Computed values

According to PBEsol (partly with r²SCAN force constants) + T-matrix and Boltzmann transport, interstitial Ta in AlN (charge +5, no free-carrier scattering, 1e20 defects/cm³, averaged over directions) (remark: the same calculation in r2SCAN missed its lab check on dopants that give free carriers; the defect's scattering is probably a little low) has a phonon thermal conductivity kph at 300 K for a Casimir length of 20 nm of 19.1 W/m·K, a phonon thermal conductivity kph at 300 K for a Casimir length of 100 nm of 31.0 W/m·K and a phonon thermal conductivity kph at 300 K for a Casimir length of 1000 nm of 42.6 W/m·K.